{"compound": "F4N3Y5", "space_group": "C2/m", "method": "r2SCAN+D4", "bulk modulus [GPa]": 123}
{"compound": "BiMg2NaSe", "space_group": "P21/c", "system": "(22-1) surface", "method": "r2SCAN+rVV10", "surface energy σ [J m⁻²]": 0.5}
{"compound": "GeNb5SbTi", "space_group": "Pmm2", "method": "DFT-r2SCAN", "net magnetic moment μ [Bohr magnetons per atom]": 0.0}
{"compound": "Ag3TaTe4", "space_group": "P-43m", "system": "temperature: 300", "method": "Boltzmann equation in PET-MAD, on a structure that the potential relaxed and DFT didn't", "fractional contribution of the wave-like channel to κph at T = 300 K from the BTE using a machine-learning potential (MLP) [%]": 10.68, "4ph share of the total scattering rate of heat-carrying phonons at 300 K (phonon BTE with an ML potential) [%]": 48.9, "κ-weighted median phonon MFP (MLIP, BTE, 300 K) [nm]": 24.1, "κL along a at 300 K (MLIP, BTE) [W/m·K]": 0.67, "MLIP-BTE κl ∥ b at 300 K [W/m·K]": 0.67, "lattice thermal conductivity κL in the c direction at 300 K from the phonon BTE with a machine learning interatomic potential [W/m·K]": 0.67}
{"compound": "Pb2ZrTiO6", "space_group": "P4mm", "method": "DFT-HSE06", "computed band gap Eg [eV]": 3.5}
{"compound": "Ga2GeN4Zn", "space_group": "Cmc21", "system": "temperature: 300", "method": "Boltzmann equation in r2SCAN", "directionally averaged lattice thermal conductivity κL at 300 K from the r2SCAN phonon BTE [W/m·K]": 91.44, "lattice thermal conductivity along the least conductive direction at 300 K (r2SCAN) [W/m·K]": 83.4, "anisotropy factor κ_lat(max)/κ_lat(min) at T = 300 K from the BTE with the r2SCAN meta-GGA": 1.22, "average phonon linewidth-to-frequency ratio at 300 K from the Boltzmann transport equation with r2SCAN [%]": 0.35, "relative coherence contribution to the lattice thermal conductivity at 300 K (BTE, r2SCAN) [%]": 0.35}
{"compound": "CGe3Hf5", "space_group": "P63/mcm", "system": "(11-22) surface", "method": "DFT-r2SCAN", "surface energy σ [J m⁻²]": 1.9}
{"compound": "BaCu2SiTe4", "space_group": "P3121", "system": "temperature: 600, bands: hse06, carriers: electrons, doping: 19", "method": "strained cells' stresses (r2SCAN+rVV10)", "P-wave modulus M as provided to AMSET [GPa]": 72}
{"compound": "tungsten phosphide (WP)", "space_group": "P63/mmc", "system": "(10-12) surface", "method": "DFT-r2SCAN", "surface energy σ [J m⁻²]": 1.5}
{"compound": "Gd8Mo5O48W7", "space_group": "P1", "method": "DFT-r2SCAN", "remark": "the magnetic order is undecided", "net magnetic moment μ [Bohr magnetons per atom]": 0.0}
{"compound": "Bi2PbTl2", "space_group": "I4mm", "method": "r2SCAN+rVV10", "signed spin polarisation of the current (majority +, minority −) [%]": 0.00, "√⟨v_F²⟩ [10⁵ m/s]": 10.23, "ħω_p (minimum over directions) [eV]": 5.26, "ρλ product [10⁻¹⁶ Ω m²]": 12.3, "best-axis ρλ product [10⁻¹⁶ Ω m²]": 10.5, "resistivity times electron mean free path along the axis where the product is largest [10⁻¹⁶ Ω m²]": 19.1}
{"compound": "Cu9Zn5", "space_group": "R-3m", "method": "DFT-r2SCAN", "bulk modulus [GPa]": 139}